Computed values

According to PBEsol, AuAg4CuSn4 (Pm) has a unit-cell edge length a of 5.921 Å, a unit-cell parameter b of 4.622 Å, a lattice parameter c of 7.598 Å, a density of 9.375 g/cc, a ⟨dNN⟩ of 2.764 Å and a β (conventional cell) of 96.39 degrees. At the WC level, monoclinic BaBiO3 (C2/m) (+1.5% [001] uniaxial strain) shows a density of states within about 0.2 eV of the Fermi energy of 0.093 states/eV per atom, an E_strain of 1.757 meV atom⁻¹ and a σ_uniaxial (tensile > 0) of 2.247 GPa. At the v2-sregTM level, TiTaNbMo6 (P312) (ε_biax = +1.5% in the (0001) plane) shows a density of states within about 0.2 eV of the Fermi energy of 0.755 states/eV per atom. According to LDA, YPd5Al2 (I4/mmm) (remark: doubtful: it includes the strain energy of another functional's geometry) has an enthalpy of formation of -0.95 eV per atom. According to LDA, MnFe3C4 (Pmm2) has a density of states within about 0.2 eV of the Fermi energy of 0.556 states/eV per atom. At the PET-OMat-S (machine-learned potential) level, GeNiSi (Pnma) shows a lowest ω_opt(Γ) (< 0 if imaginary) of 79.32 cm⁻¹. According to HSE06, La2Ni2O5 (C2/c) (P = 6 GPa) has a largest atomic spin magnetic moment of 1.678 Bohr magnetons. According to LDA, TaNi2B4 (Immm) has a density of states within about 0.2 eV of the Fermi energy of 0.390 states/eV per atom. According to v2-sregTM, Cu3SbTe4 (Fmm2) (I-4 order) has a density of states within about 0.4 eV of the Fermi energy of 0.379 states/eV per atom. At the r2SCAN level, Hf5TaSiC3 (P3m1) shows a density of states within about 0.2 eV of the Fermi energy of 0.437 states/eV per atom. According to HSE06, NbCu3Al (Cmcm) (-0.75% [001] uniaxial strain) has a calculated band-gap energy of 0.00 eV. According to r2SCAN, 15R-SiC (R3m) (+0.8% uniaxial strain along [1-100]) has a unit-cell edge length a of 3.095 Å, a lattice parameter c of 37.74 Å, a density of 3.206 g/cc, a ⟨dNN⟩ of 1.887 Å, a shortest bond length from C to its first coordination sphere of 1.886 Å and a maximum first-shell C–neighbour separation r_max of 1.894 Å. Experiment gives unstrained SiC (15R, R3m) a density of 3.21 g/cm³. Experiment gives unstrained SiC (15R1 (cchch stacking), R3m) a = 3.073, c = 37.7 Å (hexagonal axes). At the r2SCAN level, TaPd6Bi (P4/mmm) shows a density of states within about 0.2 eV of the Fermi energy of 0.620 states/eV per atom. At the PBEsol level, MoPd4 (I4/m) shows a density of states within about 0.2 eV of the Fermi energy of 0.816 states/eV per atom. At the TASK level, V2Cu3Ni3 (Pmmm) (ε = +3.6% along [010], all other strain components zero) shows a density of states within about 0.2 eV of the Fermi energy of 1.019 states/eV per atom, a spin polarization P close to the Fermi level of 89.55 % and a largest atomic spin magnetic moment of 2.200 Bohr magnetons. At the r2SCAN level, wolframite-type NiMoO4 (P2/c) shows an average of the 6 shortest interatomic distances from the Ni site of 2.038 Å. At the r²SCAN+D3(BJ) level, C6H14N2 (P2_1/c) (ε_biax = +0.75% in the (001) plane) shows a harmonic average of the effective mass of holes over crystal directions of 2.212 m0. According to PBEsol, AlGaSSe2 (P4_3) has an average volume per atom of 27.1 Å^3/atom. According to PBEsol, Mn5Si3 (P6_3/mcm) (ε_biax = +1% in the (0001) plane) (remark: doubtful: the average over energy may be far from the value at the Fermi level itself, and can even change the other way) has a density of states within about 0.4 eV of the Fermi energy of 1.190 states/eV per atom. According to r²SCAN+D3(BJ), Zr3S2Se4 (P3m1) has an average volume per atom of 24.6 Å^3/atom. According to PBEsol, PrSeCl (P4/nmm) has a density of 6.092 g/cc, a ⟨dNN⟩ of 2.920 Å, a unit-cell edge length a of 4.257 Å, a lattice parameter c of 7.682 Å and an average of the 13 shortest interatomic distances from the Se site of 3.396 Å. At the r2SCAN level, La3RuSn (Pm-3m) (P = 2 GPa) shows a density of states within about 0.2 eV of the Fermi energy of 0.500 states/eV per atom. At the r2SCAN level, VNi2Sn (P2_1/m) shows a density of 8.720 g/cc, a ⟨dNN⟩ of 2.494 Å, a unit-cell edge length a of 5.167 Å, a unit-cell parameter b of 4.098 Å, a lattice parameter c of 5.702 Å and a β (conventional cell) of 115.1 degrees. At the r2SCAN level, AgMn2GaSe4 (I-42m) (remark: not the ground state) shows an enthalpy of formation of -0.73 eV per atom. According to r2SCAN, Cd2SnS3 (Immm) has an average volume per atom of 21.7 Å^3/atom. According to PBEsol, Cu3SbS4 (P-43m) (under biaxial strain of -3% in the (110) plane, other dimensions fixed) has a calculated band-gap energy of 0.00 eV. Measurements on unstrained Cu3SbS4 (famatinite, I-42m) find a band gap of 0.74 eV (298 K). According to r²SCAN+D3(BJ), C2N2Se (Cmce) has a calculated band-gap energy of 3.97 eV. According to PBEsol, Li2CrBr4 (C2/m) (ε_biax = +1.6% in the (010) plane) has a calculated band-gap energy of 0.41 eV. At the r²SCAN+rVV10 level, TaCoSi (F-43m) shows an average volume per atom of 14.5 Å^3/atom. At the r2SCAN level, C14H18Br2At2N2 (P-1) (remark: doubtful) shows an average volume per atom of 13.3 Å^3/atom. At the PBEsol+D3(BJ) level, Mg6SnAl (P4/mmm) shows a density of states within about 0.2 eV of the Fermi energy of 0.423 states/eV per atom. At the PBEsol level, Ca2MnBiO6 (C2/m) (ε = -2.4% along [010], all other strain components zero) shows a calculated band-gap energy of 0.00 eV.